Relaxed structures from a DFT study of the gas-phase protolysis Ru(OH)2F3 + H2O → Ru(OH)3F2 + HF

They can include metastable forms and fragments. Learned potentials proposed many of the starting structures.

A free molecule (3 F, 2 H, 2 O and 1 Ru atoms, doublet), relaxed in ωB97X-D3(BJ):
8
pbc="F F F"
Ru -0.266 -0.337 -0.012
F 1.607 0.014 -0.271
F -0.058 -2.078 -0.339
F -2.104 -0.521 0.271
O -0.505 0.871 -1.31
H 0.386 1.117 -1.635
O -0.01 0.379 1.606
H 0.95 0.556 1.689

A free molecule (3 F, 2 H, 2 O and 1 Ru atoms, quartet), relaxed in ωB97X-D3(BJ):
8
pbc="F F F"
Ru 0.283 0.233 -0.126
F 0.3 -1.115 -1.403
F 2.002 -0.259 0.391
F 0.478 1.841 0.739
O -0.476 -0.727 1.222
H 0.253 -1.139 1.723
O -1.242 0.889 -0.939
H -1.596 0.276 -1.605

A free molecule (2 F, 3 H, 3 O and 1 Ru atoms, doublet), relaxed in ωB97X-D3(BJ):
9
pbc="F F F"
Ru -0.06 -0.114 -0.046
F 0.994 1.482 0.043
F -1.095 -1.695 -0.018
O -0.007 -0.011 -1.835
H 0.469 0.799 -2.098
O -1.396 0.654 0.891
H -2.064 -0.044 1.042
O 1.256 -0.889 0.913
H 1.903 -0.182 1.109

The products' complex (3 F, 4 H, 3 O and 1 Ru atoms, doublet), relaxed in ωB97X-D3(BJ):
11
pbc="F F F"
Ru 0.239 0.228 -0.361
F -0.166 -1.571 0.273
F -1.488 -1.18 2.255
F 0.739 1.884 -1.138
O -0.575 -0.151 -1.927
H -0.512 0.643 -2.492
O -0.662 0.935 0.985
H -1.069 0.259 1.604
O 2.003 -0.129 -0.218
H -0.996 -1.587 1.521
H 2.489 0.669 -0.503

The reactants' complex (3 F, 4 H, 3 O and 1 Ru atoms, doublet), relaxed in ωB97X-D3(BJ):
11
pbc="F F F"
Ru -0.762 -0.714 0.221
F -1.414 -2.28 -0.615
F -1.004 -1.455 1.84
F -0.214 0.923 1.089
O 0.708 -0.714 -0.735
H 1.296 0.124 -0.576
O -2.13 0.135 -0.575
H -2.58 -0.545 -1.119
O 1.973 1.451 -0.222
H 2.826 1.42 0.229
H 1.302 1.656 0.462
